Q: What does HSE06 hybrid DFT give for AgTeO3 (P21/c)?
A: The calculated band gap is 3.0 eV.

Q: What does HSE06 hybrid DFT give for Gd$_{16}$Si$_{7}$O$_{36}$(AsO$_{4}$) (P1, no. 1)?
A: The calculated band gap is 2.3 eV.

Q: What does HSE06 hybrid DFT give for AgAl5Se4S4 (F-43m)?
A: The calculated band gap is 2.6 eV.

Task: estimate the HSEsol result for Al$_{2}$SeS (R3m, no. 160).
Answer: calculated band gap 2.1 eV